Within LAK ΔSCF on r²SCAN geometries, an O atom (bonded to 4 Hf at 2.13 to 2.46 Å and 1 Ti at 2.30 Å; 2.2 Å into the monoclinic HfO2(010) from the electrode's outer plane) in a stack of TiN(001)/m-HfO2(010)/TiN(001) stack (remark: atoms' shifts narrowly missed their lab check; one small model of the interface; the stack has a lower, rebuilt form; the oxide's binding energies are probably too high) is found to have a core-level O 1s binding energy (from the Fermi level, calibrated to one measured line) of 531.96 eV.

Within PBE0-D3(BJ)//ωB97X-D3(BJ), the dissociation of CHFClBr into CFClBr and H in the gas phase (remark: not checked against measurements) is found to have a bond dissociation energy at 0 K of 3.92 eV.

Hf0.5Zr0.5O2:Sc (Pca2₁, 6.25% cation-site substitution, 1.56% of O sites vacant for charge balance) ((001) film, 0% biaxial strain, Hf15Zr15Sc2O63 SQS cell, homogeneous polarization switching with polar and spacer layers interchanged) was studied in PBEsol (remark: not checked against measurements), where its energy of the reversed state relative to the start, with the dopants left in place equals 13.2 meV per formula unit and its spontaneous polarization (half the charge switched along c) equals 50.4 μC/cm².

Within rev-vdW-DF2 on r²SCAN+rVV10 geometries, the reaction Si-O + NH3 → Si-NH2 + H-O of one molecule with one Si-O bond in amorphous SiO2 (at one 1.63 Å bond picked as typical, with the attacked Si bonded to 4 O, and the leaving O to 2 Si at an angle of 126° to the bond) (remark: the same calculation in r2SCAN+rVV10 missed its lab check on reaction energies; a learned potential made the glass) is found to have a reaction energy (from the free gas and the empty glass, negative if favourable) of 0.92 eV.

Within PBEsol at r²SCAN's lattice, a defect pair of a Si dopant on a Hf site and a Si dopant on a Hf site (SiHf–SiHf) in m-hafnium dioxide (charge -2, C1 symmetry, local vibrational mode: the 2nd highest of 2, mainly a stretch of O-Si) (remark: its lab check passed, but had no case like this; may lie within the host's longitudinal optical band) is found to have a harmonic wavenumber of 817 cm-1.

the monocation [In(C2H3O2)(OH)(H2O)4]⁺ in water solution (octahedral, singlet, ligand bound by 1 carboxyl O; ligand, in any protonation state: acetate) was studied in B3LYP-D4/C-PCM with 12 explicit outer waters, where its mean bond length from In to the ligand's carboxyl O equals 2.210 Å, its mean bond length from In to hydroxide equals 2.100 Å, its mean bond length from In to water equals 2.217 Å, its number of hydrogen bonds donated to the outer waters equals 7 and its number of hydrogen bonds accepted from the outer waters equals 3.

Within transition-state theory on optB88-vdW//r²SCAN+rVV10, tetrakis(tert-butoxo)hafnium adsorbed on a full inhibitor layer of (dimethylamino)trimethylsilane (bound by SiMe3(NMe2) → SiC5H14N* + ½ H2; 1.9 per nm²) on bare ruthenium(0001) (supercell area 1.57 nm², p_gas = 10 Pa) (remark: not checked against measurements; with estimated vibrations) is found to have a log10 of the equilibrium fractional coverage by the intact molecule, ignoring reactions (250 °C) of -10.3.

Within DD-r²SCAN, a defect pair of a Li dopant on a Ga site and a Li dopant on a Ga site (LiGa–LiGa) in β-gallia in C2/m (lowest formation energy configuration for each q) (remark: the pair may not be bound; not checked against measurements) is found to have a relaxation volume (charge -3, Fermi level at the valence band top) of 5.2 Å³ and a relaxation volume (charge -3, Fermi level at the conduction band bottom) of -16.4 Å³.